Cr on Al's site in wurtzite AlN (P63mc) (charge -2, spin 5/2, about C3v symmetry, nucleus: Al with 4 N at 1.88 to 1.89 Å, 5.1 Å from the atom with the most spin) was studied in HSE06 hybrid DFT, where its quadrupole coupling constant C_Q(²⁷Al) equals -0.61 MHz, its site spin magnetisation (Voronoi-cell integration) equals 0.004 electrons, its integrated s spin density inside the atomic PAW sphere equals 0.001 electrons and its site-projected net spin of p character (PAW sphere) equals 0.002 electrons.